First-principles data

PET-OMat-S (machine-learned potential) run on Ba2TiS3Se (Immm) finished: E_form = -1.7 eV/atom
DFT-LDA run on Ni3Sb2As2 (P21/c) (remark: doubtful: it includes the strain energy of another functional's geometry) finished: E_form = -0.3 eV/atom
PET-OMAD-S+D3(BJ) (machine-learned potential) run on bismuth disulfide (BiS2) (C2/m) finished: E_form = -0.5 eV/atom
r2SCAN meta-GGA run on TaPt4 (I4/m) finished: E_form = -0.6 eV/atom